Calculated properties

Compound	System	Method	Remark	Transition level (2−/0) below E_c [eV]	Acceptor level (1−/0) below E_c [eV]	Double acceptor level (2−/1−) below E_c [eV]
an interstitial O2 molecule in amorphous InGaZnO4 of low density (5.24 g/cm³)	at a site beside a void where it rests at charge 0 as a triplet O2 molecule, with O bonded to no metal, and O bonded to no metal	DFT-HSE06	a learned potential made the glass; not checked against measurements, and a related check on crystals missed; one site in one model; includes a lasting rearrangement of the glass	0.67	0.38	0.95